DFT results

Within r2SCAN, HfO₂ with the monoclinic P21/c structure, Ba acceptors on 3.12% of the cation sublattice, O-site vacancies (1.56%) providing charge compensation (clamped to the polar phase's (111) plane at +3% biaxial strain, in its own lowest orientation, one quasi-random Hf31BaO63 cell) (remark: not checked against measurements) is found to have a minimum pseudocubic lattice parameter of 4.988 Å, a second-longest pseudocubic lattice parameter of 5.170 Å and a longest pseudocubic axis of 5.339 Å.